Within MACE-MPA-0 (machine-learned potential), Cu5Ir (space group P4/mmm, tetragonal) is found to have an elastic modulus C44 of 92.12 GPa, a ν_VRH of 0.352, a polycrystalline longitudinal sound velocity of 4.398 km/s, a shear sound speed (polycrystalline) of 2.104 km/s and a Debye characteristic temperature from elastic data of 303.6 K.

Within MACE-MPA-0 (machine-learned potential), TiNiGe (space group P4/nmm, tetragonal) is found to have an elastic modulus C44 of 55.24 GPa, a ν_VRH of 0.339, a polycrystalline longitudinal sound velocity of 5.540 km/s, a shear sound speed (polycrystalline) of 2.733 km/s and a Debye characteristic temperature from elastic data of 377.6 K.

Within SevenNet-l3i5 (machine-learned potential), NiPb4 (space group P3121, trigonal) is found to have an elastic modulus C44 of 7.39 GPa, a ν_VRH of 0.400, a polycrystalline longitudinal sound velocity of 2.066 km/s, a shear sound speed (polycrystalline) of 0.844 km/s and a Debye characteristic temperature from elastic data of 94.69 K.

TiMoAlC (space group P-3m1, trigonal) was studied in PET-OMat-S (machine-learned potential), where its elastic modulus C44 equals 119.2 GPa, its ν_VRH equals 0.209, its polycrystalline longitudinal sound velocity equals 7.455 km/s, its shear sound speed (polycrystalline) equals 4.521 km/s and its Debye characteristic temperature from elastic data equals 622.2 K.

RhCo2Ir2Al5 (space group P4/mmm, tetragonal) was studied in MACE-MPA-0 (machine-learned potential), where its elastic modulus C44 equals 125.1 GPa, its ν_VRH equals 0.280, its polycrystalline longitudinal sound velocity equals 6.237 km/s, its shear sound speed (polycrystalline) equals 3.450 km/s and its Debye characteristic temperature from elastic data equals 488.7 K.

Within PBEsol, Ni3Sb (space group Pm-3m) is found to have an elastic modulus C44 of 77.97 GPa, a ν_VRH of 0.333, a polycrystalline longitudinal sound velocity of 5.383 km/s, a shear sound speed (polycrystalline) of 2.696 km/s and a Debye characteristic temperature from elastic data of 388.2 K.

MgTaAg6 (space group P4/mmm) was studied in SevenNet-0 (machine-learned potential), where its elastic modulus C44 equals 27.74 GPa, its ν_VRH equals 0.390, its polycrystalline longitudinal sound velocity equals 3.532 km/s, its shear sound speed (polycrystalline) equals 1.498 km/s and its Debye characteristic temperature from elastic data equals 192.5 K.

Within EAM (force field), MgCo2Pd9 (space group I4/mmm) is found to have an elastic modulus C44 of 75.59 GPa, a ν_VRH of 0.383, a polycrystalline longitudinal sound velocity of 4.821 km/s, a shear sound speed (polycrystalline) of 2.103 km/s and a Debye characteristic temperature from elastic data of 289.2 K.

Within PET-OMat-S (machine-learned potential), SrCoAlO6 (space group P-31c, trigonal) is found to have an elastic modulus C44 of 41.36 GPa, a ν_VRH of 0.363, a polycrystalline longitudinal sound velocity of 5.710 km/s, a shear sound speed (polycrystalline) of 2.647 km/s and a Debye characteristic temperature from elastic data of 379.3 K.

ZrSnPtS6 (space group P3m1, trigonal) was studied in PET-MAD-S 1.6+D3(BJ) (machine-learned potential), where its elastic modulus C44 equals 13.73 GPa and its ν_VRH equals 0.240.

Within PET-OMat-S (machine-learned potential), Zr2Sn (space group I4/mcm, tetragonal) is found to have an elastic modulus C44 of 82.11 GPa, a ν_VRH of 0.239, a polycrystalline longitudinal sound velocity of 5.225 km/s, a shear sound speed (polycrystalline) of 3.060 km/s and a Debye characteristic temperature from elastic data of 355.0 K.

Within PET-OMat-S (machine-learned potential), Nb4Mo2C3 (space group P3m1) is found to have an elastic modulus C44 of 74.12 GPa, a ν_VRH of 0.310, a polycrystalline longitudinal sound velocity of 6.652 km/s, a shear sound speed (polycrystalline) of 3.491 km/s and a Debye characteristic temperature from elastic data of 485.9 K.